| Formula | Symmetry | Theory | Bulk modulus [GPa] |
|---|---|---|---|
| Y5Zr3N8 | R-3m, rhombohedral | r²SCAN | 204 |
| ZrTa2N | P4/nmm | r²SCAN | 216 |
| AlSiCN | P3m1, trigonal | r²SCAN | 217 |
| AsTeSe2 | P1, triclinic | r2SCAN+D4 | 8 |
| Ti2NbO6 | P4_2/mnm, tetragonal | r²SCAN | 227 |
| Ni2Ir | Cmcm, orthorhombic | r²SCAN | 239 |
| ordered Hf0.5Zr0.5N | P4/mmm, tetragonal | GGA-PBEsol | 278 |
| ZrTaC2 | R-3m, rhombohedral | r²SCAN | 284 |
| Cd4OS3 | P-43m, cubic | r²SCAN | 69 |
| Fe5Ir3 | Cmmm, orthorhombic | r²SCAN | 236 |
| Na2SeO3 | P21/c | r2SCAN+rVV10 | 41 |
| Ho5Ni2Sb | I4/mcm, tetragonal | r²SCAN | 70 |